At the rev-vdW-DF2 level, Co(acac)3 adsorbed on Si-terminated CoSi2(111) precovered with 2.0 acac per nm² (1.49 nm² cell, acac: acetylacetonate) shows a net Bader charge on the adsorbate of -0.01 e, a work function change on adsorption of -0.03 eV and a highest harmonic wavenumber of the adsorbate of 3111 cm-1. According to HSE06 on r²SCAN geometries, an O atom (bonded to 3 In; 1.79 Å from the defect) at interstitial H (charge +1; as a hydroxyl; nearest metals Zn at 2.4 Å, In at 2.6 Å, In at 2.7 Å, In at 3.0 Å and In at 3.1 Å) in In-Zn-O in the amorphous phase (In:Zn at. ratio 5:1) (remark: such values missed their lab check; a learned potential made the glass) has a quadrupole coupling C_Q of ¹⁷O of 4.26 MHz. At the PBEsol on HSE06 geometries level, a niobium–chlorine defect pair (Nb_Zr–Cl_O) in baddeleyite (ZrO2) (charge +1, spin 1/2, on the O site with 3 Zr at a mean 2.09 Å, about C1 symmetry, nucleus: Zr with 7 O at 2.04 to 2.26 Å, 3.35 Å from the atom with the most spin) (remark: not checked against measurements) shows a quadrupole coupling eQVzz/h of ⁹¹Zr of -28.5 MHz. According to harmonic transition-state theory on optB88-vdW//rev-vdW-DF2, the reaction cyclo[CCH2CH2CHCCH2CHCH]* → cyclo[CCH2CHCHCCH2CHCH]* + H* on Rh(100) (remark: the same calculation in rev-vdW-DF2 missed its lab check on barriers) has a log10 of the forward rate constant in s⁻¹ (200 °C) of 9.3, a log10 of the forward rate constant in s⁻¹ (300 °C) of 9.9, a log10 of the forward rate constant in s⁻¹ (400 °C) of 10.3 and a log10 of the backward rate constant in s⁻¹ (300 °C, per site at unit coverages) of 7.3. At the r²SCAN ΔSCF level, the O atom (of those within 4 Å) whose 1s level changes most at an O vacancy (charge +2) in Ga-Zn-O in the amorphous phase (Ga:Zn at. ratio 1:5) (remark: not checked against measurements; a learned potential made the glass; some sites include a lasting rearrangement of the glass) shows a scatter (1σ) of the core-level O 1s binding-energy shift (over 29 sites) of 0.46 eV. At the RPBE//rev-vdW-DF2 level, the reaction Al(dmap)* → Al* + dmap* on Al-terminated NiAl(100) (dmap: 1-dimethylamino-2-propoxide) (remark: DFT didn't follow the whole path) shows an activation barrier from the adsorbed reactant of 1.23 eV. At the PBEsol on rescaled r²SCAN geometries level, a freestanding 0.46-nm-thick (100)-oriented thin film of Al1 Nb3 (Pm-3n) (3-layer slab, Al/Nb-terminated on both sides) (remark: this method missed its lab check on elements' work functions) shows a work function of 4.22 eV. At the r²SCAN+rVV10 level, an unsupported 6-cation-layer ZrO2 (-111) slab cleaved from the monoclinic P21/c phase (no adsorbates, 1 La substituting for Zr and 1 F substituting for O per 44 Å² supercell, dopants in the second cation plane) (remark: not checked against measurements) shows a mean effective coordination number of La of 6.7, a mean bond length of La of 2.370 Å, a mean Bader charge of La of 2.15 e, a mean number of cations bound to F of 3, a mean bond length of F of 2.270 Å and a mean Bader charge of F of -0.80 e. At the r2SCAN meta-GGA level, Zn-doped GaAlAs2 (P-4m2, 6.25% of Al sites substituted, 6.8×10²⁰ cm⁻³) (ordered alloy, periodic dopants in charge state q = 0, undoped lattice parameters from r2SCAN, w/o SOC) (remark: not checked against measurements) shows a Fermi level below the valence band edge (undoped host with as many holes in jellium) of 0.185 eV. According to HISS, an O-vacancy defect near the SiO2/Si0.25Ge0.75(001) interface, Si0.25Ge0.75 strain-free (distance to interface 2 = 2.9 Å, in a-SiO2, Si coordination number 2) (remark: one site in one model; one charge is only metastable; the same calculation in HSE06 missed its lab check) has a transition level above valence band of Si0.25Ge0.75 (+2/+1) of -0.21 eV, a transition level above valence band of Si0.25Ge0.75 (+2/0) of -1.64 eV and a transition level above valence band of Si0.25Ge0.75 (+1/0) of -3.08 eV. At the r²SCAN with a full core hole level, an O atom (neighbours Ga at 1.86 Å (which has 5 O), Ga at 1.86 Å (3 O); 3.15 Å from the defect) at an O vacancy (charge 0; the missing O was bonded to 3 Ga; nearest metals Ga at 1.5 Å, Ga at 1.7 Å, Ga at 2.5 Å, Ga at 3.3 Å and Ga at 3.5 Å) in a-InGaZnO (In:Ga:Zn = 1:4:1) (remark: such values missed their lab check; a learned potential made the glass) shows a shift of the onset of the O K-edge absorption (relative to the same atom without the defect) of -0.48 eV and a shift of the centroid of the O K-edge absorption (relative to the same atom without the defect) of 0.04 eV. At the RPBE on rescaled rev-vdW-DF2 geometries level, substitutional Ga at a top-layer Si site of the Si-terminated ZrSi2(021) surface (axes c < a < b) (remark: the same calculation in rev-vdW-DF2 missed its lab check on pure metals) shows a substitution energy (Ga taken from gaseous GaH3 minus 3/2 H2, Si returned to solid Si) of -1.05 eV and a segregation energy (from the like site 5.6 Å deep, negative if this site is favored) of -0.20 eV.